Computed values

crystal, space group, theory, result, lab value
calcium dioxide, "I4/mcm, #140", r2SCAN+rVV10, mass per unit volume 3.54 g/cm³; formation energy with respect to competing phases 106 meV atom⁻¹; cohesive energy (E_coh) 4.76 eV/atom, CaO2 (I4/mmm): density = 3.23 g/cm³
KSi8As3, "C2/m, #12", r²SCAN, mass per unit volume 2.86 g/cm³; cohesive energy (E_coh) 4.06 eV/atom, -
PbVO3(OH), "P-1, #2", r2SCAN+rVV10, mass per unit volume 5.60 g/cm³; cohesive energy (E_coh) 5.06 eV/atom, -
U2ZrN3, "P-3m1, #164", r²SCAN, mass per unit volume 12.23 g/cm³; formation energy with respect to competing phases 3 meV atom⁻¹; cohesive energy (E_coh) 6.86 eV/atom; total DOS at the Fermi energy 0.48 per eV per atom, -